compound & system & theory & remark & result \\
\hline
polar o-phase (Pca21) HfO$_2$ (100) film with 6 layers of metal ions and vacuum on both sides & polar axis c, 1×2 cell, bare, doped with 1 La for Hf and 1 interstitial H per 51 Å² cell, dopants in the middle layers & r2SCAN+rVV10 & not checked against measurements; the doped film is only metastable & energy of solution of hexagonal La$_2$O$_3$ with uptake of H$_2$O and formation of monoclinic HfO$_2$ 0.670 eV per La; doping-induced change in vacuum-level offset (absolute value) 0.13 eV \\
polar o-phase (Pca21) Hf$_{0.5}$Zr$_{0.5}$O$_2$ (100) film with 6 layers of metal ions and vacuum on both sides & polar axis c, Hf and Zr in alternate planes, 1×2 cell, bare, doped with 1 La for Hf and 1 interstitial H per 51 Å² cell, dopants in the middle layers & one-shot HSE06 on r2SCAN+rVV10 orbitals and geometries & not checked against measurements & energy of solution of hexagonal La$_2$O$_3$ with uptake of H$_2$O and formation of monoclinic HfO$_2$ 0.619 eV per La \\